DFT results

ordered HfTa0.5Nb1.5WSi2 (Pm) was studied in PET-OMAD-S (machine-learned potential), where its speed of sound (shear waves, polycrystal) equals 2.712 km s⁻¹ and its Debye temperature from elastic constants equals 357.8 K.
Within GGA-PBEsol, WMnGa2O8 (Cmmm) is found to have a speed of sound (shear waves, polycrystal) of 3.751 km s⁻¹ and a Debye temperature from elastic constants of 574.5 K.
Within Stillinger-Weber (force field), ordered Cd0.5Zn0.375Hg0.125Se0.5Te0.5 (Cm) is found to have a speed of sound (shear waves, polycrystal) of 1.839 km s⁻¹ and a Debye temperature from elastic constants of 200.8 K.
Within PET-OMat-S (machine-learned potential), In4CuLiAsPS4 (Pmn21) is found to have a speed of sound (shear waves, polycrystal) of 2.311 km s⁻¹ and a Debye temperature from elastic constants of 265.7 K.
Co8Ta (I4/mmm) was studied in GGA-PBEsol, where its speed of sound (shear waves, polycrystal) equals 3.213 km s⁻¹ and its Debye temperature from elastic constants equals 480.1 K.
Within GGA-PBEsol, Fe6YSi6 (P6/mmm) is found to have a speed of sound (shear waves, polycrystal) of 4.280 km s⁻¹ and a Debye temperature from elastic constants of 614.9 K.
Within GGA-PBEsol, ordered Ga0.5Al0.5As0.5Sb0.5 (Pmc21) is found to have a speed of sound (shear waves, polycrystal) of 2.660 km s⁻¹ and a Debye temperature from elastic constants of 298.3 K.
ordered Mg0.25Cd0.25Hg0.25Zn0.25S (I-4) was studied in SOGGA, where its speed of sound (shear waves, polycrystal) equals 2.019 km s⁻¹ and its Debye temperature from elastic constants equals 239.4 K.
Within PET-OMat-S (machine-learned potential), CsRb2Ag3AsP (R3m) is found to have a speed of sound (shear waves, polycrystal) of 1.061 km s⁻¹ and a Debye temperature from elastic constants of 112.1 K.
Tl2InTiCl6 (R-3) was studied in GGA-PBEsol, where its speed of sound (shear waves, polycrystal) equals 0.989 km s⁻¹ and its Debye temperature from elastic constants equals 108.8 K.
Within MACE-MPA-0 (machine-learned potential), Y3LaSi4 (Amm2) is found to have a speed of sound (shear waves, polycrystal) of 3.409 km s⁻¹ and a Debye temperature from elastic constants of 395.5 K.
Hg6TeS5 (P1) was studied in PET-OMAD-S+D3(BJ) (machine-learned potential), where its speed of sound (shear waves, polycrystal) equals 1.381 km s⁻¹ and its Debye temperature from elastic constants equals 162.3 K.
Nb3TaC5 (Cm) was studied in PET-OMat-S (machine-learned potential), where its speed of sound (shear waves, polycrystal) equals 4.409 km s⁻¹ and its Debye temperature from elastic constants equals 631.4 K.
ordered Sr0.2Ca0.8O (C2/m) was studied in GGA-PBEsol, where its speed of sound (shear waves, polycrystal) equals 4.383 km s⁻¹ and its Debye temperature from elastic constants equals 596.5 K.
Within r2SCAN meta-GGA, GaIn3AlPt (I212121) is found to have a speed of sound (shear waves, polycrystal) of 1.760 km s⁻¹ and a Debye temperature from elastic constants of 211.2 K.
Fe2Co2Ni (R3m) was studied in GGA-PBEsol, where its speed of sound (shear waves, polycrystal) equals 2.818 km s⁻¹ and its Debye temperature from elastic constants equals 427.3 K.